Calculated properties

Q: What does GGA-PBEsol give for an antimony-for-silicon substitution (8-fold site) in Y2Sc2Si3 (space group P-6m2, No. 187) (substituted fraction x = 1/12)?
A: The DOS within ~0.4 eV of E_F is 0.609 states/eV per atom.

Task: estimate the LDA result for the (100) surface of Cu3In2AlO6 (space group C2/m) (7.1 Å film).
Answer: electron affinity 5.91 eV

Q: What does GGA-PBEsol give for a 2D sheet of SnPtSe3S?
A: The mean nearest-neighbour distance is 2.491 Å, the out-of-plane distance between the outermost atoms is 3.054 Å, the unit cell dimension a is 7.414 Å, the unit-cell edge length b is 12.80 Å, the S–neighbour distance averaged over the 3 closest atoms is 2.456 Å and the Se–neighbour distance averaged over the 3 closest atoms is 2.608 Å.

Q: What does GGA-PBE give for La3Y3Ta2O14 (space group Pm, No. 6)?
A: The theoretical band gap is 3.63 eV.

Task: estimate the revPBE+D3(BJ) result for a phosphorus-for-oxygen substitution in romarchite (SnO) (substituted fraction x = 1/16).
Answer: DOS within ~0.4 eV of E_F 0.127 states/eV per atom

Task: estimate the GGA-PBE result for the (001) surface of SnSe2 (space group Fd-3m) (8.3 Å film).
Answer: specific surface energy 0.21 J/m²

Task: estimate the r²SCAN result for Ta2C (space group I4/mcm, No. 140).
Answer: theoretical band gap 0.00 eV
When Ta2C (hexagonal L'3 type, P63/mmc) is measured, the band gap is 0 eV (a metal, no gap).

Task: estimate the GGA-PBEsol result for the (0001) facet of hcp Ge (space group P6_3/mmc, No. 194) (5.0-Å-thick slab).
Answer: specific surface energy 0.35 J/m²
Experiment gives Ge (Fd-3m) a surface energy of 1.06 J/m² ({111} implied).

Task: estimate the HSE result for a (010) film of V2O5 (about 12 Å thick, with Se for the outermost O).
Answer: electron affinity 5.13 eV

Task: estimate the PBE+D3(BJ) result for a sheet of Janus PtSSe (space group P3m1) (4 layers).
Answer: mean nearest-neighbour distance 2.448 Å, out-of-plane distance between the outermost atoms 16.86 Å and mean interlayer spacing ⟨d⟩ 4.775 Å

Task: estimate the GGA-PBEsol result for Rb3InS3 (space group C2/m, No. 12).
Answer: unit cell dimension a 8.906 Å, unit-cell edge length b 13.56 Å and cell parameter along the c axis 7.840 Å

Q: What does GGA-PBEsol give for PbSnTe2 (space group P4/mmm, No. 123)?
A: The atomic volume is 32.1 Å³ per atom.

Task: estimate the GGA-PBEsol result for MgSiO3 (space group C2/m, No. 12).
Answer: bulk modulus K 171 GPa
Experiment gives MgSiO3 (perovskite (orthorhombic), Pnma) a bulk modulus of 246.4 GPa (298 K, adiabatic).

Task: estimate the GGA-PBEsol result for Si2GeN4 (space group P2_1/m, No. 11) (remark: doubtful: it includes the strain energy of another functional's geometry).
Answer: enthalpy of formation -0.85 eV/atom

Task: estimate the MACE-MPA-0 (machine-learned potential) result for the (100) facet of GaAl2N3 (space group Cmc2_1, No. 36) (9.4-Å-thick slab).
Answer: specific surface energy 2.07 J/m²

Task: estimate the r²SCAN result for a neutral vacant tellurium site (next to 4 Hf) in a sheet of HfTe3 (Hf-rich case, periodic cell with 32 atoms) (remark: doubtful: it includes the strain energy of another functional's geometry).
Answer: ΔE_f 0.93 eV